First-principles data

Sc2OS2 (space group P4/nmm), +3.6% (001) biaxial strain / LDA / theoretical band gap: 0.00 eV
Cd3Mg3SSe5 (space group Cm) / B3LYP / theoretical band gap: 2.78 eV
NiAgCu2Al6 (space group P3m1) / HSE03+SOC / theoretical band gap: 0.00 eV
Pd2Ir3Ni2 (space group R3m), fixed Pd2Co3Ni2 cell / r²SCAN+rVV10 / theoretical band gap: 0.00 eV